AlBP2 (space group P-4m2) | DFT-LDA | formation energy: -0.29 eV/atom
SrFe2P2 (space group I4/mmm, #139), lattice fixed to that of SrFe2As2 | rSCAN | density of states within about 0.2 eV of the Fermi level: 0.441 states/eV per atom